## orthorhombic Ca2Pd2Bi (space group Immm), (011)-oriented surface
DFT-r2SCAN results
E_vac − EF: 4.16 eV

## tetragonal NdZnSbO (space group P4/nmm)
DFT-HSE06 results
V/N: 20.9 Å³ per atom

## hexagonal TiWNi6 (space group P-6m2)
DFT-r2SCAN results
mass density: 10.56 g/cm3
formation energy with respect to competing phases: 23 meV/atom
atomisation energy per atom: 5.30 eV atom⁻¹
density of states at the Fermi level: 0.40 per eV per atom

## orthorhombic Mg2InPN4 (space group Pmn21)
Boltzmann equation in r²SCAN results
ratio of coherence conductivity κc to total lattice thermal conductivity κL at 300 K (BTE with the r2SCAN functional): 0.60 %
κph anisotropy (most conductive over least conductive direction) at T = 300 K in r2SCAN: 1.32
smallest principal value of the lattice thermal conductivity tensor at 300 K calculated with the r²SCAN functional: 25.18 W/m-K
mean fractional phonon linewidth ⟨Γ/ω⟩ at T = 300 K from r²SCAN: 0.6 %
average κL at 300 K (BTE, r2SCAN): 30.16 W/m-K

## tetragonal La4Bi3Te (space group I4/mmm)
r²SCAN+rVV10 results
V/N: 35.7 Å³ per atom

## rhombohedral CaMnO2 (space group R-3m)
HSE06, on the structure from r²SCAN results
electronic part of the relative permittivity (εel): 3.86

## NaHgF3 (space group R3c), (01-15) surface
r²SCAN+rVV10 results
surface formation energy: 0.59 J m-2

## tetragonal HoRh2Ge2 (space group I4/mmm), (001)-oriented surface
DFT-r2SCAN results
E_vac − EF: 2.77 eV